First-principles data

- Pr4Te3Se in R-3m: r2SCAN meta-GGA density 6.74 g/cm³, energy above competing phases 9 meV/atom, states at Fermi level 0.45 per eV per atom
- PbHo3N in Pm-3m, cubic: RPA on RPBE's orbitals, for r2SCAN's lowest face surface energy by the RPA 1.10 J/m²
- orthorhombic Ca<sub>3</sub>PbSe<sub>4</sub> in Pmmm: an estimate of Ce³⁺'s light (r2SCAN+U ΔSCF and a learned potential's force constants, scaled to measurement) estimated energy of Ce³⁺'s 5d-4f emission 2.52 eV
- HgCdTe2 in C2/m: HSE06 hybrid DFT theoretical band gap 0.39 eV